Calculated properties

compound & symmetry & theory & minimum iridium–zinc bond distance d_min [Å] & minimum zirconium–rhodium bond distance d_min [Å] \\
\hline
ZrRhIrZn & F-43m & DFT (r2SCAN) & 2.72 & 2.72 \\